DFT results

## isolated neutral Si–Os atom pair, lowest-energy state found, with respect to the isolated atoms
scalar-relativistic ωB97M-V results
remark: not checked against measurements
pair interaction energy at an interatomic distance of 0.25 Å: 9915.1 eV
pair interaction energy at an interatomic distance of 0.3 Å: 6324.6 eV
pair interaction energy at an interatomic distance of 0.35 Å: 4241.2 eV
pair interaction energy at an interatomic distance of 0.4 Å: 2951.6 eV
pair interaction energy at an interatomic distance of 0.45 Å: 2096.1 eV
pair interaction energy at an interatomic distance of 0.5 Å: 1510.9 eV

## isolated neutral Pd–Ir atom pair, lowest-energy state found, with respect to the isolated atoms
scalar-relativistic r2SCAN results
remark: not checked against measurements; lacks spin-orbit coupling, which matters here
pair interaction energy at an interatomic distance of 1.8 Å: 2.519 eV
pair interaction energy at an interatomic distance of 2 Å: -1.177 eV
pair interaction energy at an interatomic distance of 2.2 Å: -2.497 eV

## an isolated pair of neutral In and Ba atoms, lowest electronic state found, relative to the separate atoms
scalar-relativistic CCSD(T) results
remark: not checked against measurements
pair interaction energy at an interatomic distance of 0.45 Å: 4953.2 eV
pair interaction energy at an interatomic distance of 0.5 Å: 3654.0 eV
pair interaction energy at an interatomic distance of 0.6 Å: 2041.2 eV
pair interaction energy at an interatomic distance of 0.7 Å: 1208.5 eV
pair interaction energy at an interatomic distance of 0.8 Å: 765.2 eV
pair interaction energy at an interatomic distance of 0.9 Å: 485.2 eV

## isolated neutral Rb–In atom pair, lowest-energy state found, with respect to the isolated atoms
scalar-relativistic CCSD(T) results
remark: not checked against measurements
pair interaction energy at an interatomic distance of 2.6 Å: 0.772 eV
pair interaction energy at an interatomic distance of 2.8 Å: 0.289 eV
pair interaction energy at an interatomic distance of 3 Å: -0.073 eV

## isolated neutral Cl–Ni atom pair, lowest-energy state found, with respect to the isolated atoms
scalar-relativistic ωB97M-V results
remark: not checked against measurements
pair interaction energy at an interatomic distance of 1.8 Å: -3.078 eV

## isolated neutral Ge–Xe atom pair, lowest-energy state found, with respect to the isolated atoms
scalar-relativistic LDA results
remark: not checked against measurements
pair interaction energy at an interatomic distance of 1.3 Å: 60.54 eV
pair interaction energy at an interatomic distance of 1.4 Å: 41.71 eV
pair interaction energy at an interatomic distance of 1.5 Å: 28.70 eV
pair interaction energy at an interatomic distance of 1.6 Å: 19.65 eV
pair interaction energy at an interatomic distance of 1.8 Å: 8.976 eV
pair interaction energy at an interatomic distance of 2 Å: 3.824 eV

## isolated neutral Ne–Cd atom pair, lowest-energy state found, with respect to the isolated atoms
scalar-relativistic PBE0 results
remark: not checked against measurements
pair interaction energy at an interatomic distance of 0.5 Å: 953.6 eV
pair interaction energy at an interatomic distance of 0.6 Å: 536.7 eV
pair interaction energy at an interatomic distance of 0.7 Å: 320.1 eV
pair interaction energy at an interatomic distance of 0.8 Å: 200.0 eV
pair interaction energy at an interatomic distance of 0.9 Å: 129.6 eV
pair interaction energy at an interatomic distance of 1 Å: 85.67 eV

## isolated neutral Cu–Se atom pair, lowest-energy state found, with respect to the isolated atoms
scalar-relativistic LDA results
remark: not checked against measurements
pair interaction energy at an interatomic distance of 1.2 Å: 34.28 eV
pair interaction energy at an interatomic distance of 1.3 Å: 19.84 eV
pair interaction energy at an interatomic distance of 1.4 Å: 10.71 eV
pair interaction energy at an interatomic distance of 1.5 Å: 4.888 eV
pair interaction energy at an interatomic distance of 1.6 Å: 1.205 eV
pair interaction energy at an interatomic distance of 1.8 Å: -2.435 eV

## isolated neutral Sc–Mo atom pair, lowest-energy state found, with respect to the isolated atoms
scalar-relativistic ωB97M-V results
remark: not checked against measurements
pair interaction energy at an interatomic distance of 0.6 Å: 875.8 eV
pair interaction energy at an interatomic distance of 0.7 Å: 521.5 eV
pair interaction energy at an interatomic distance of 0.8 Å: 305.8 eV
pair interaction energy at an interatomic distance of 0.9 Å: 181.8 eV
pair interaction energy at an interatomic distance of 1 Å: 111.5 eV
pair interaction energy at an interatomic distance of 1.1 Å: 69.12 eV

## isolated neutral Kr–Ba atom pair, lowest-energy state found, with respect to the isolated atoms
scalar-relativistic ωB97M-V results
remark: not checked against measurements
pair interaction energy at an interatomic distance of 3.75 Å: 0.079 eV
pair interaction energy at an interatomic distance of 4 Å: 0.038 eV

## an isolated pair of neutral Al and Nb atoms, lowest electronic state found, relative to the separate atoms
scalar-relativistic MP2 results
remark: not checked against measurements
pair interaction energy at an interatomic distance of 0.25 Å: 6094.4 eV
pair interaction energy at an interatomic distance of 0.3 Å: 3969.2 eV
pair interaction energy at an interatomic distance of 0.35 Å: 2729.4 eV
pair interaction energy at an interatomic distance of 0.4 Å: 1963.4 eV
pair interaction energy at an interatomic distance of 0.45 Å: 1445.3 eV
pair interaction energy at an interatomic distance of 0.5 Å: 1061.1 eV

## isolated neutral Cl–Br atom pair, lowest-energy state found, with respect to the isolated atoms
scalar-relativistic r2SCAN results
remark: not checked against measurements
pair interaction energy at an interatomic distance of 1.8 Å: -0.625 eV
pair interaction energy at an interatomic distance of 2 Å: -2.215 eV

## isolated neutral K–Ni atom pair, lowest-energy state found, with respect to the isolated atoms
scalar-relativistic MP2 results
remark: not checked against measurements
pair interaction energy at an interatomic distance of 1.1 Å: 38.27 eV
pair interaction energy at an interatomic distance of 1.2 Å: 22.63 eV
pair interaction energy at an interatomic distance of 1.5 Å: 4.146 eV
pair interaction energy at an interatomic distance of 2 Å: 0.262 eV
pair interaction energy at an interatomic distance of 2.2 Å: -0.592 eV

## an isolated pair of neutral V and Hf atoms, lowest electronic state found, relative to the separate atoms
scalar-relativistic r2SCAN results
remark: not checked against measurements
pair interaction energy at an interatomic distance of 0.7 Å: 628.5 eV
pair interaction energy at an interatomic distance of 0.8 Å: 357.9 eV
pair interaction energy at an interatomic distance of 0.9 Å: 207.1 eV

## isolated neutral Rb–Sb atom pair, lowest-energy state found, with respect to the isolated atoms
scalar-relativistic LDA results
remark: not checked against measurements
pair interaction energy at an interatomic distance of 1.3 Å: 72.64 eV
pair interaction energy at an interatomic distance of 1.4 Å: 49.96 eV
pair interaction energy at an interatomic distance of 1.5 Å: 34.27 eV
pair interaction energy at an interatomic distance of 1.6 Å: 23.43 eV
pair interaction energy at an interatomic distance of 1.8 Å: 10.80 eV
pair interaction energy at an interatomic distance of 2 Å: 4.804 eV

## isolated neutral As–Pb atom pair, lowest-energy state found, with respect to the isolated atoms
scalar-relativistic LDA results
remark: not checked against measurements; lacks spin-orbit coupling, which matters here
pair interaction energy at an interatomic distance of 1.1 Å: 140.8 eV
pair interaction energy at an interatomic distance of 1.2 Å: 88.92 eV
pair interaction energy at an interatomic distance of 1.3 Å: 56.38 eV
pair interaction energy at an interatomic distance of 1.4 Å: 35.50 eV
pair interaction energy at an interatomic distance of 1.5 Å: 21.84 eV
pair interaction energy at an interatomic distance of 1.6 Å: 12.79 eV

## isolated neutral La–Lu atom pair, lowest-energy state found, with respect to the isolated atoms
scalar-relativistic LDA results
remark: not checked against measurements
pair interaction energy at an interatomic distance of 1.5 Å: 32.02 eV
pair interaction energy at an interatomic distance of 1.6 Å: 20.42 eV
pair interaction energy at an interatomic distance of 1.8 Å: 7.631 eV
pair interaction energy at an interatomic distance of 2 Å: 1.445 eV
pair interaction energy at an interatomic distance of 2.2 Å: -1.131 eV
pair interaction energy at an interatomic distance of 2.4 Å: -2.063 eV

## isolated neutral He–I atom pair, lowest-energy state found, with respect to the isolated atoms
scalar-relativistic PBE0 results
remark: not checked against measurements
pair interaction energy at an interatomic distance of 2.4 Å: 0.223 eV
pair interaction energy at an interatomic distance of 2.6 Å: 0.106 eV
pair interaction energy at an interatomic distance of 2.8 Å: 0.047 eV
pair interaction energy at an interatomic distance of 3 Å: 0.018 eV

## isolated neutral N–Kr atom pair, lowest-energy state found, with respect to the isolated atoms
scalar-relativistic MP2 results
remark: not checked against measurements
pair interaction energy at an interatomic distance of 2.8 Å: 0.130 eV
pair interaction energy at an interatomic distance of 3 Å: 0.050 eV
pair interaction energy at an interatomic distance of 3.25 Å: 0.008 eV

## isolated neutral Zn–Pb atom pair, lowest-energy state found, with respect to the isolated atoms
scalar-relativistic ωB97M-V results
remark: not checked against measurements
pair interaction energy at an interatomic distance of 0.8 Å: 530.9 eV
pair interaction energy at an interatomic distance of 0.9 Å: 330.6 eV
pair interaction energy at an interatomic distance of 1 Å: 209.5 eV

## isolated neutral Ne–Pt atom pair, lowest-energy state found, with respect to the isolated atoms
scalar-relativistic PBE0 results
remark: not checked against measurements; lacks spin-orbit coupling, which matters here
pair interaction energy at an interatomic distance of 2.6 Å: 0.117 eV
pair interaction energy at an interatomic distance of 2.8 Å: 0.053 eV

## isolated neutral C–Kr atom pair, lowest-energy state found, with respect to the isolated atoms
scalar-relativistic PBE0 results
remark: not checked against measurements
pair interaction energy at an interatomic distance of 0.125 Å: 10185.6 eV
pair interaction energy at an interatomic distance of 0.15 Å: 7340.4 eV
pair interaction energy at an interatomic distance of 0.2 Å: 4223.7 eV
pair interaction energy at an interatomic distance of 0.25 Å: 2711.0 eV
pair interaction energy at an interatomic distance of 0.3 Å: 1859.1 eV
pair interaction energy at an interatomic distance of 0.35 Å: 1288.1 eV

## isolated neutral Cd–Cs atom pair, lowest-energy state found, with respect to the isolated atoms
scalar-relativistic MP2 results
remark: not checked against measurements
pair interaction energy at an interatomic distance of 1 Å: 303.5 eV
pair interaction energy at an interatomic distance of 1.1 Å: 195.2 eV
pair interaction energy at an interatomic distance of 1.2 Å: 128.3 eV
pair interaction energy at an interatomic distance of 1.3 Å: 86.27 eV
pair interaction energy at an interatomic distance of 1.4 Å: 59.23 eV
pair interaction energy at an interatomic distance of 1.5 Å: 41.36 eV

## isolated neutral H–Cr atom pair, lowest-energy state found, with respect to the isolated atoms
scalar-relativistic r2SCAN results
remark: not checked against measurements
pair interaction energy at an interatomic distance of 1.2 Å: -0.261 eV
pair interaction energy at an interatomic distance of 1.3 Å: -1.233 eV

## isolated neutral Mg–Ca atom pair, lowest-energy state found, with respect to the isolated atoms
scalar-relativistic r2SCAN results
remark: not checked against measurements
pair interaction energy at an interatomic distance of 0.125 Å: 11913.5 eV
pair interaction energy at an interatomic distance of 0.15 Å: 8688.2 eV
pair interaction energy at an interatomic distance of 0.2 Å: 5009.6 eV
pair interaction energy at an interatomic distance of 0.25 Å: 3141.7 eV
pair interaction energy at an interatomic distance of 0.3 Å: 2122.0 eV
pair interaction energy at an interatomic distance of 0.35 Å: 1525.0 eV

## isolated neutral S–Hg atom pair, lowest-energy state found, with respect to the isolated atoms
scalar-relativistic CCSD(T) results
remark: not checked against measurements
pair interaction energy at an interatomic distance of 1.1 Å: 89.47 eV
pair interaction energy at an interatomic distance of 1.2 Å: 57.52 eV
pair interaction energy at an interatomic distance of 1.3 Å: 37.09 eV
pair interaction energy at an interatomic distance of 1.4 Å: 23.70 eV
pair interaction energy at an interatomic distance of 1.5 Å: 14.84 eV
pair interaction energy at an interatomic distance of 1.6 Å: 8.988 eV

## an isolated pair of neutral H and Zn atoms, lowest electronic state found, relative to the separate atoms
scalar-relativistic Hartree-Fock results
remark: not checked against measurements
pair interaction energy at an interatomic distance of 0.6 Å: 36.47 eV
pair interaction energy at an interatomic distance of 0.7 Å: 22.04 eV
pair interaction energy at an interatomic distance of 0.8 Å: 13.42 eV
pair interaction energy at an interatomic distance of 0.9 Å: 7.998 eV
pair interaction energy at an interatomic distance of 1 Å: 4.511 eV
pair interaction energy at an interatomic distance of 1.1 Å: 2.274 eV

## isolated neutral Cr–Tc atom pair, lowest-energy state found, with respect to the isolated atoms
scalar-relativistic Hartree-Fock results
remark: not checked against measurements
pair interaction energy at an interatomic distance of 0.6 Å: 963.9 eV
pair interaction energy at an interatomic distance of 0.7 Å: 531.8 eV
pair interaction energy at an interatomic distance of 0.8 Å: 296.3 eV
pair interaction energy at an interatomic distance of 0.9 Å: 171.4 eV
pair interaction energy at an interatomic distance of 1 Å: 102.6 eV
pair interaction energy at an interatomic distance of 1.1 Å: 63.28 eV

## isolated neutral Na–K atom pair, lowest-energy state found, with respect to the isolated atoms
scalar-relativistic PBE0 results
remark: not checked against measurements
pair interaction energy at an interatomic distance of 0.9 Å: 84.98 eV
pair interaction energy at an interatomic distance of 1 Å: 60.56 eV
pair interaction energy at an interatomic distance of 1.1 Å: 43.24 eV
pair interaction energy at an interatomic distance of 1.2 Å: 30.39 eV
pair interaction energy at an interatomic distance of 1.3 Å: 21.07 eV
pair interaction energy at an interatomic distance of 1.4 Å: 14.52 eV

## isolated neutral Ne–Fe atom pair, lowest-energy state found, with respect to the isolated atoms
scalar-relativistic ωB97M-V results
remark: not checked against measurements
pair interaction energy at an interatomic distance of 1.6 Å: 3.021 eV
pair interaction energy at an interatomic distance of 1.8 Å: 1.470 eV
pair interaction energy at an interatomic distance of 2 Å: 0.844 eV
pair interaction energy at an interatomic distance of 2.2 Å: 0.509 eV
pair interaction energy at an interatomic distance of 2.4 Å: 0.305 eV
pair interaction energy at an interatomic distance of 2.6 Å: 0.176 eV

## an isolated pair of neutral Nb and Au atoms, lowest electronic state found, relative to the separate atoms
scalar-relativistic Hartree-Fock results
remark: not checked against measurements
pair interaction energy at an interatomic distance of 0.35 Å: 10860.7 eV
pair interaction energy at an interatomic distance of 0.4 Å: 7468.7 eV
pair interaction energy at an interatomic distance of 0.45 Å: 5214.0 eV
pair interaction energy at an interatomic distance of 0.5 Å: 3702.6 eV
pair interaction energy at an interatomic distance of 0.6 Å: 2015.0 eV
pair interaction energy at an interatomic distance of 0.7 Å: 1173.9 eV

## isolated neutral Ge–Re atom pair, lowest-energy state found, with respect to the isolated atoms
scalar-relativistic LDA results
remark: not checked against measurements
pair interaction energy at an interatomic distance of 0.8 Å: 470.9 eV
pair interaction energy at an interatomic distance of 0.9 Å: 284.6 eV